Calculated properties

Bi4O4TeSe (Cmmm); GGA-PBEsol; mean distance from Te to its 20 nearest neighbours: 3.588 Å